First-principles data

Task: estimate the PBE0-D3(BJ)//ωB97X-D3(BJ) result for the gas-phase dissociative electron attachment e⁻ + TiCl(OMe) → Ti(OMe) + Cl⁻ (remark: not checked against measurements; a ground state's spin is unsure).
Answer: thermochemical onset at 0 K 1.69 eV

Task: estimate the HISS result for nitrogen incorporated in place of oxygen in an amorphous oxide of In, Ga and Zn in the atomic ratio 3:2:1 (O site with d(O–Ga) = 1.88 Å, d(O–Zn) = 1.98 Å and d(O–In) = 2.36, 2.58 Å in the defect-free cell, εF at CBM, μ = ½E(N₂) and ½E(O₂)) (remark: a learned potential made the glass; not checked against measurements, and a related check on crystals missed; a single hole may be bound too weakly; one site in one model).
Answer: defect formation energy E^f[X^q] for q = 0 4.41 eV

Task: estimate the r2SCAN with HSE06 band edges + a polaron self-interaction correction result for Ca substituting for Si (Ca_Si) in sinoite (disilicon dinitride oxide) (remark: the host's gap may be too narrow; the carriers probably lie mostly on the host's atoms).
Answer: (-1/-2) level relative to the valence band maximum 2.90 eV and (-1/-2) level's depth below the conduction band minimum 3.71 eV

Task: estimate the DFT-r2SCAN result for V_O near the Al₂O₃/GaN(0001) interface (amorphous Al₂O₃ on GaN(0001) (Ga face), interface no. 1, 4.8 Å from the interface into the Al₂O₃, site with 3 Al nearest neighbours) (remark: one site in one model; a metastable level in HSE06; not converged with the cell's size; a lower structure may be missing; the same calculation in HSE06 missed its lab check).
Answer: (+2/+1) charge transition level above the VBM of GaN 1.82 eV

Task: estimate the rev-vdW-DF2 result for the surface reaction CCCHCHCC_ads → CCHCHCC_ads + C_ads over Mo(110) (remark: this method missed its lab check).
Answer: forward activation barrier from the adsorbed reactant 1.10 eV

Task: estimate the r2SCAN ΔSCF result for S on Si's site next to S on Si's site in diamond cubic Si (Fd-3m) (charge +2, atom: Si with 1 S at 2.29 Å and 3 Si at 2.33 to 2.37 Å, 2.3 Å from the defect) (remark: such values missed their lab check; one k-point can split like atoms by about 0.3 eV; the frozen core may make Si's shifts 10 to 20% too large).
Answer: ΔBE(Si 2p) vs. defect-free bulk 1.40 eV, initial-state contribution to the Si 2p core-level shift relative to the perfect crystal 1.38 eV and ΔEB(Si 2p) due to final-state effects (vs. the pristine host) 0.02 eV

Q: What does DFT-PBEsol give for O interstitial in a TiN(001)/amorphous Al₂O₃/TiN(001) stack (2.5 Å into the electrode, measured from interface 1, 8.6×10¹³/cm²) (remark: one site in one model; the defect moves or rebonds away from this site; includes a wider rearrangement of the stack; not checked against measurements)?
A: The E_f at the electrode's EF (O₂ molecule reference) is 1.17 eV.

Q: What does PBE0-D3(BJ)/SMD//B3LYP-D4 give for the aqueous reaction HF + H11N5Si3 (SMILES N[Si]1(N)N[SiH2]N[SiH2]N1) → SiF(NH2)2(NHSiH2NHSiH2NH2) (undissociated molecules at 1 mol/L in pure water, no explicit solvent) (remark: checked against only a few measurements; the continuum hydrates HF too weakly)?
A: The ΔG of reaction (25 °C) is -67.0 kJ mol⁻¹.

Q: What does transition-state theory on rev-vdW-DF2//r2SCAN+rVV10 give for the reaction Hthd → thd* + H* (by O-H scission; Hthd = 2,2,6,6-tetramethyl-3,5-heptanedione (enol)) on amorphous HfO₂ with 6.7×10¹⁴ OH/cm² (supercell area 2.39 nm², p_gas = 10 Pa) (remark: this method missed its lab check on sticking probabilities; a lower path may exist; an unconfirmed saddle; one patch of a glass that a learned potential made; other bonds change too; with estimated vibrations)?
A: The log10 of the rate constant from the adsorbed state in s⁻¹ at 250 °C is 12.8.

Q: What does DFT-r2SCAN give for Pt₃Ge (I4/mcm) (r2SCAN lattice parameters and atomic positions) (remark: the lattice has imaginary phonons at 295 K in one or more functionals)?
A: The ballistic-limit conductance per cross-sectional area, current crossing the (001) plane is 0.120 ×10¹⁵ S/m², the ballistic-limit conductance per cross-sectional area, current crossing the (100) plane is 0.135 ×10¹⁵ S/m², the ballistic-limit conductance per cross-sectional area, current crossing the (110) plane is 0.125 ×10¹⁵ S/m², the ballistic-limit conductance per cross-sectional area, current crossing the (101) plane is 0.133 ×10¹⁵ S/m² and the ballistic-limit conductance per cross-sectional area, current crossing the (111) plane is 0.129 ×10¹⁵ S/m².

Q: What does DFT-r2SCAN give for an O atom (bonded to 1 In and 4 Zn; 3.38 Å from the defect) at an O vacancy (charge +2; the missing O was bonded to 4 Zn; nearest metals Zn at 1.9 Å, Zn at 2.0 Å, Zn at 2.1 Å, Zn at 2.5 Å and Zn at 2.9 Å) in indium zinc oxide (amorphous, 1 In per 5 Zn) (remark: such values missed their lab check; a learned potential made the glass; the sign means little, as η is near 1)?
A: The ¹⁷O NMR quadrupolar coupling parameter C_Q is 2.41 MHz and the electric-field-gradient (EFG) asymmetry η is 0.96.

Task: estimate the LAK on r2SCAN geometries result for an In atom (bonded to 5 O; 3.91 Å from the defect) at interstitial H (charge -1; as a hydroxyl; nearest metals Zn at 2.1 Å, Zn at 2.3 Å, Ga at 2.3 Å, In at 2.7 Å and In at 3.0 Å) in amorphous In-Ga-Zn-O (In:Ga:Zn = 2:1:1) (remark: such values missed their lab check, which had only other elements; a learned potential made the glass; it may ionize in a larger cell; metals trap two of the electrons, and in HSE06 such forms are almost never as stable as charge +1).
Answer: C_Q(¹¹⁵In) 218 MHz

Q: What does HSE06 on r2SCAN+rVV10 geometries give for a free-standing brookite TiO₂ nanosheet with (010) faces and 4 cation layers (9.2 x 5.4 x 5.1 Å reference cell for hkl, uncovered surfaces) (remark: not checked against measurements)?
A: The surface energy per unit area (mean of both faces) is 0.91 J m-2 and the absolute vacuum-level difference between the two surfaces is 0.00 eV.

Q: What does ωB97X-D3(BJ) give for gaseous Pt(OH)⁻ (singlet, anion of: hydroxoplatinum)?
A: The harmonic frequency 1 of 3 (lowest to highest) is 598 cm^-1, the harmonic frequency 2 of 3 (lowest to highest) is 903 cm^-1 and the harmonic frequency 3 of 3 (lowest to highest) is 3795 cm^-1.

Q: What does harmonic transition-state theory on rev-vdW-DF2 give for the reaction CH3CHCH* → CH2CHCH* + H* on Si/Ti-terminated C54-TiSi2(131) (axes a < b < c) (remark: this method missed its lab check on barriers)?
A: The log10 of the forward rate constant in s⁻¹ at 200 °C is 10.4, the log10 of the forward rate constant in s⁻¹ at 300 °C is 10.9, the log10 of the forward rate constant in s⁻¹ at 400 °C is 11.2 and the 300 °C reverse rate constant per site at unit coverages, log10(k/s⁻¹) is 10.6.

Q: What does harmonic transition-state theory on optB88-vdW//rev-vdW-DF2 give for the elementary step CH₂N* → HCN* + H* at the Al/Co-terminated (110) surface of CoAl (remark: the same calculation in rev-vdW-DF2 missed its lab check on barriers)?
A: The log10 of the forward rate constant in s⁻¹ at 200 °C is 4.4, the log10 of the forward rate constant in s⁻¹ at 300 °C is 6.0, the log10 of the forward rate constant in s⁻¹ at 400 °C is 7.1 and the 300 °C reverse rate constant per site at unit coverages, log10(k/s⁻¹) is 2.2.